r2SCAN with HSE06 band edges run on F-terminated diamond(001) with a ScCu overlayer (remark: this method failed its lab check) finished: electron barrier = 0.41 eV, hole barrier = 4.88 eV
r2SCAN with HSE06 band edges run on ErAu2 on GaN(0001) (remark: this method failed its lab check; 4f levels left out) finished: electron barrier = -0.30 eV, hole barrier = 3.46 eV
hybrid DFT (HSE06) run on C in place of Si at the interface of ScSi(010) on Si(001), 1.69×10¹⁴ per cm² (remark: another sort of site lies lower; the Fermi level reaches a band edge; a lone dopant may differ; an idealized interface; the same calculation in r2SCAN failed its lab check) finished: electron barrier = 0.31 eV, hole barrier = 0.84 eV
r2SCAN+rVV10 with HSE06 band edges run on Zr2Se(010) deposited on KN3(100) (remark: this method failed a lab check: a barrier's change between two metals on one substrate) finished: electron barrier = 1.56 eV, hole barrier = 3.96 eV
r2SCAN+rVV10 with HSE06 band edges run on P-3m1 Sb2Te(0001) on Pmna PdP2O6(210) (remark: this method failed a lab check: a barrier's change between two metals on one substrate) finished: electron barrier = 2.26 eV, hole barrier = 1.70 eV
r2SCAN with hybrid band edges run on amorphous Sn0.8Si0.2O2 on GaN (remark: a learned potential made the glass; this method failed a lab check: barrier for electrons) finished: electron barrier = -0.427 eV
r2SCAN with HSE06 band edges run on LaIr2 on CdSe(000-1) (remark: this method failed its lab check) finished: electron barrier = -0.14 eV, hole barrier = 1.55 eV
r2SCAN with HSE06 band edges run on Si(111) with an Er5Si3 overlayer, with Li segregated at the interface (remark: this method failed its lab check; 4f levels left out) finished: electron barrier = 0.17 eV, hole barrier = 0.95 eV